Calculated properties

Task: estimate the CCSD(T) embedded in RPA+ result for hydrogen interstitial migration in diamond-cubic silicon (+1 charge state).
Answer: migration barrier (in all three dimensions) 0.46 eV

Q: What does r2SCAN+rVV10 give for the (010) surface plane of monoclinic LaY5Sb6 in #12 (outermost layer Y2Sb2, subsurface LaYSb2)?
A: The tensile surface stress averaged over directions is 1.0 N/m.

Q: What does r2SCAN meta-GGA give for the dilute limit of Cu doping in hexagonal Pd2Ge in #189 (remark: it replaces Pd; with a chemical potential of -0.73 eV for the replaced atom)?
A: The heat of solution from its element is 0.11 eV.

Task: estimate the r2SCAN meta-GGA result for a neutral oxygen vacancy in cubic Zn4B6O12Se in #217 (O-rich regime).
Answer: defect formation energy 6.14 eV

Task: estimate the HSE06 hybrid DFT result for an oxygen divacancy in hafnon (hafnium silicate) (remark: shallow levels aren't counted).
Answer: highest stable charge 4 e and lowest stable charge -4 e

Q: What does HSE06 hybrid DFT give for the (001) surface of CaSn2O4 in Imma (ending in Sn2O4 over Sn, from the bulk band edges)?
A: The ionization energy is 5.39 eV.

Task: estimate the r2SCAN meta-GGA result for the (20-1) surface of Cu6Zn3Sn3Se4S8 in Cm (ending in Cu4Se3S (out of Cu6Se4S2) over Zn3Sn3S6, from the bulk band edges).
Answer: ionization energy 5.41 eV

Q: What does r2SCAN with HSE06 band edges give for a tungsten vacancy in triclinic BiCuW2O8 in #2?
A: The transition level above valence band (-5/-6) is 1.29 eV and the transition level below conduction band (-5/-6) is 1.06 eV.